Simulation summary

Crystal  System  Method  Remark  Result
Si30C10O55H30 supercell representing OSG (SiCOH) with 1 terminal methyl per 3 Si  reaction Si-O + HF → Si-F + H-O of one molecule with one Si-O bond, molecule alongside, prior to cleavage of one 1.64 Å bond selected for a low saddle-point energy, between the attacked Si (bonded to 3 O, 1 C) and the leaving O (bonded to 2 Si, bond angle 124°)  r2SCAN+rVV10  the glass is a bond-switching model  distance between the attacked Si and the leaving O 1.67 Å; d(Si–F) between the attacked atom and the F from the molecule 3.32 Å; separation between the incoming molecule's F and the transferred H 0.96 Å; distance between the leaving O and the transferred H 1.66 Å
fluorosilicate glass (SiOF) with 7% F (modelled as Si36F8O68)  reaction Si-O + HCl → Si-Cl + H-O of one molecule with one Si-O bond, at one 1.62 Å bond picked for a low transition state, with the attacked Si bonded to 4 O, and the leaving O to 2 Si at an angle of 131° to the bond, with the molecule beside it, before it reacts  r2SCAN+rVV10  the glass is a bond-switching model  distance between the attacked Si and the leaving O 1.64 Å; d(Si–Cl) between the attacked atom and the Cl from the molecule 3.80 Å; separation between the incoming molecule's Cl and the transferred H 1.29 Å; distance between the leaving O and the transferred H 1.91 Å
a-SiO2 with OH:Si = 1:6 (Si36O75H6 cell)  reaction Si-OH + HCl → Si-Cl + H2O of one molecule with one Si-OH bond, at one 1.62 Å bond picked as typical, with the attacked Si bonded to 4 O, and the leaving O to 1 H and 1 Si at an angle of 115° to the bond, with the molecule beside it, before it reacts  r2SCAN+rVV10  the glass is a bond-switching model  distance between the attacked Si and the leaving O 1.62 Å; d(Si–Cl) between the attacked atom and the Cl from the molecule 4.21 Å; separation between the incoming molecule's Cl and the transferred H 1.31 Å; distance between the leaving O and the transferred H 1.66 Å
methylated silica glass (SiCOH) with three Si atoms for every two methyl groups (simulation cell Si27C18O45H54)  reaction Si-O + H2O → Si-OH + H-O of one molecule with one Si-O bond, product state for one 1.61 Å Si–O bond chosen for a low-energy transition state, attacked Si bonded to 4 O, leaving O bonded to 2 Si with a bond angle of 133°  r2SCAN+rVV10  the glass is a bond-switching model  distance between the attacked Si and the leaving O 3.44 Å; d(Si–O) between the attacked atom and the O from the molecule 1.62 Å; separation between the incoming molecule's O and the transferred H 1.84 Å; distance between the leaving O and the transferred H 0.97 Å
amorphous phase of Hf2Si2O5N2  reaction Si-O + HF → Si-F + H-O of one molecule with one Si-O bond, at one 1.59 Å bond picked as typical, with the attacked Si bonded to 2 O and 2 N, and the leaving O to 1 Si and 1 Hf at an angle of 171° to the bond, with the molecule beside it, before it reacts  r2SCAN+rVV10  a learned potential made the glass; other bonds change too  distance between the attacked Si and the leaving O 1.59 Å; d(Si–F) between the attacked atom and the F from the molecule 4.87 Å; separation between the incoming molecule's F and the transferred H 0.96 Å; distance between the leaving O and the transferred H 4.21 Å
amorphous Y2Si2O7  reaction Si-O + H2O → Si-OH + H-O of one molecule with one Si-O bond, at one 1.66 Å bond picked as typical, with the attacked Si bonded to 4 O, and the leaving O to 1 Si and 2 Y at angles of 99° and 126° to the bond, with the molecule beside it, before it reacts  r2SCAN+rVV10  a learned potential made the glass; other bonds change too  distance between the attacked Si and the leaving O 1.70 Å; d(Si–O) between the attacked atom and the O from the molecule 2.84 Å; separation between the incoming molecule's O and the transferred H 1.03 Å; distance between the leaving O and the transferred H 1.46 Å
organosilicate glass (SiCOH) with CH3/Si = 1 (Si22C22O33H66 model)  reaction Si-O + NH3 → Si-NH2 + H-O of one molecule with one Si-O bond, precursor complex at one typical site, r(Si–O) = 1.63 Å, first shell of attacked Si: 3 O + 1 C, of leaving O: 2 Si, θ(Si–O–Si) = 133°  r2SCAN+rVV10  the glass is a bond-switching model  distance between the attacked Si and the leaving O 1.63 Å; d(Si–N) between the attacked atom and the N from the molecule 5.01 Å; separation between the incoming molecule's N and the transferred H 1.02 Å; distance between the leaving O and the transferred H 6.19 Å
P-doped silica glass (PSG, atomic P/Si = 1/8, Si32P4O74 supercell)  reaction Si-O + H2O → Si-OH + H-O of one molecule with one Si-O bond, at one 1.65 Å bond picked for a low product, with the attacked Si bonded to 4 O, and the leaving O to 1 P and 1 Si at an angle of 130° to the bond, with the molecule beside it, before it reacts  r2SCAN+rVV10  the glass is a bond-switching model  distance between the attacked Si and the leaving O 1.65 Å; d(Si–O) between the attacked atom and the O from the molecule 3.71 Å; separation between the incoming molecule's O and the transferred H 0.97 Å; distance between the leaving O and the transferred H 3.21 Å
Si42C10O64 model of amorphous silicon oxycarbide containing 9 at.% carbon and no hydrogen  reaction Si-O + H2 → Si-H + H-O of one molecule with one Si-O bond, at one 1.68 Å bond picked for a low product, with the attacked Si bonded to 3 O and 1 C, and the leaving O to 2 Si at an angle of 125° to the bond, with the molecule beside it, before it reacts  r2SCAN+rVV10  the glass is a bond-switching model  distance between the attacked Si and the leaving O 1.68 Å; separation between the Si under attack and the incoming molecule's attacking H 3.93 Å; d(H_attacking–H_transferred) 0.75 Å; distance between the leaving O and the transferred H 2.89 Å
amorphous SiO2  reaction Si-O + HCl → Si-Cl + H-O of one molecule with one Si-O bond, at one 1.63 Å bond picked for a low product, with the attacked Si bonded to 4 O, and the leaving O to 2 Si at an angle of 143° to the bond, in the product  r2SCAN+rVV10  a learned potential made the glass  distance between the attacked Si and the leaving O 2.90 Å; d(Si–Cl) between the attacked atom and the Cl from the molecule 2.03 Å; separation between the incoming molecule's Cl and the transferred H 2.93 Å; distance between the leaving O and the transferred H 0.97 Å
amorphous phase of CaMgSi2O6  reaction Si-O + H2O → Si-OH + H-O of one molecule with one Si-O bond, at one 1.59 Å bond picked as typical, with the attacked Si bonded to 4 O, and the leaving O to 1 Si and 2 Ca at angles of 129° and 130° to the bond, in the product  r2SCAN+rVV10  a learned potential made the glass; other bonds change too; the attacked bond doesn't fully break  distance between the attacked Si and the leaving O 1.71 Å; d(Si–O) between the attacked atom and the O from the molecule 1.79 Å; separation between the incoming molecule's O and the transferred H 2.46 Å; distance between the leaving O and the transferred H 0.99 Å
borosilicate glass (Si30B8O72 model, Si:B = 15:4)  reaction Si-O + HF → Si-F + H-O of one molecule with one Si-O bond, at one 1.63 Å bond picked for a low product, with the attacked Si bonded to 4 O, and the leaving O to 1 B and 1 Si at an angle of 137° to the bond, with the molecule beside it, before it reacts  r2SCAN+rVV10  the glass is a bond-switching model  distance between the attacked Si and the leaving O 1.66 Å; d(Si–F) between the attacked atom and the F from the molecule 3.22 Å; separation between the incoming molecule's F and the transferred H 0.96 Å; distance between the leaving O and the transferred H 1.62 Å